We ran rev-vdW-DF2 on GeSe [P6_3/mmc] and found that its near-Fermi-level density of states (DOS, window half-width ≈ 0.2 eV) is 0.157 states/eV per atom, its average Fermi velocity is 5.810 10⁵ m/s and its structural energy difference relative to the Pmma form is -39.94 meV per atom.
When Pd6SbTe2 [I4mm] is calculated with r2SCAN+rVV10, the near-Fermi-level density of states (DOS, window half-width ≈ 0.2 eV) is 0.496 states/eV per atom.
We ran MGGAC on Hf2ZrVMn2Si4 [Cm] (remark: doubtful: the average over energy may be far from the value at the Fermi level itself, and can even change the other way) and found that its near-Fermi-level density of states (DOS, window half-width ≈ 0.2 eV) is 0.610 states/eV per atom.
We ran DFT (r2SCAN) on La3Cu2Ge4 [C2/m] and found that its near-Fermi-level density of states (DOS, window half-width ≈ 0.2 eV) is 0.425 states/eV per atom.
We ran optB88-vdW on Ga2Al2N3P [Cm] (under uniaxial strain of -2% in the [001] direction) and found that its near-Fermi-level density of states (DOS, window half-width ≈ 0.2 eV) is 0.018 states/eV per atom.
We ran hybrid DFT (HSE06) on Y4Pt3Ga intermetallic [Pmm2] and found that its near-Fermi-level density of states (DOS, window half-width ≈ 0.2 eV) is 0.589 states/eV per atom.
When YCu2Sn2 intermetallic [P4/nmm] (+2% biaxial strain in (001), no Poisson relaxation) is calculated with DFT (r2SCAN) (remark: doubtful), the near-Fermi-level density of states (DOS, window half-width ≈ 0.2 eV) is 0.310 states/eV per atom.
When Sn2ZrSeTe5 [P3m1] is calculated with vdW-DF3-opt2, the near-Fermi-level density of states (DOS, window half-width ≈ 0.2 eV) is 0.337 states/eV per atom.
We ran WC on a sheet of TaS2 and found that its near-Fermi-level density of states (DOS, window half-width ≈ 0.2 eV) is 0.778 states/eV per atom.
When Ti5Si [R32] (at 2.5 GPa) is calculated with DFT (PBEsol), the near-Fermi-level density of states (DOS, window half-width ≈ 0.2 eV) is 0.928 states/eV per atom.
We ran PBEsol+SOC on U3RuRh2Sn3 intermetallic [P-6] (+1.5% biaxial strain in (0001), no Poisson relaxation) and found that its near-Fermi-level density of states (DOS, window half-width ≈ 0.2 eV) is 1.727 states/eV per atom, its highest spin moment of any atom is 1.578 μ_B and its largest absolute orbital contribution to an atom's magnetic moment is 2.312 μ_B.
When ZrAu2Al intermetallic [P6_3/mmc] is calculated with SOGGA, the near-Fermi-level density of states (DOS, window half-width ≈ 0.2 eV) is 0.472 states/eV per atom.